Computed values

Q: What does rev-vdW-DF2 give for atomic H on PtSi(011), Si termination, axis convention b < a < c, precovered by 6.3 Cl per nm² (lateral cell area: 1.58 nm²) (remark: the surface itself rearranges)?
A: The closest H(ads)–Pt(surf) contact is 1.61 angstrom.